Simulation summary

- NHNH* → NHN* + H* on Mo(110): harmonic transition-state theory on r2SCAN+rVV10//rev-vdW-DF2 (remark: the same calculation in rev-vdW-DF2 missed its lab check on barriers) log10 of the forward rate coefficient in s⁻¹ at 200 °C 2.3, log10 of the forward rate coefficient in s⁻¹ at 300 °C 4.3, log10 of the forward rate coefficient in s⁻¹ at 400 °C 5.7, log10 of the reverse rate coefficient in s⁻¹ per surface site at 300 °C, for unit coverages of the reacting species -1.8, log10 of the probability of reaction per surface impingement from the gas at 300 °C 0.0
- amorphous Si3N4 with surface densities of 4.3 NH2 and 4.3 NH per nm², reaction Ru(tmm)(CO)3 → Ru(tmm)(CO)2* + CO (Ru(tmm)(CO)3 = tricarbonyl(trimethylenemethane)ruthenium) at a full inhibitor layer of benzenethiol (bound by PhSH + NH2* → C6H5S* + NH3; 3.4 per nm²), less one molecule per cell,, supercell area of 1.16 nm²: ωB97M-V//r2SCAN+rVV10 (remark: not checked against measurements; its edge-sharing tetrahedra may be unusually reactive; one patch of a glass that a learned potential made; the slab has a lower form) reaction energy to the adsorbed products, relative to the separated reactants 0.74 eV, reaction energy including product desorption, relative to the separated reactants 0.92 eV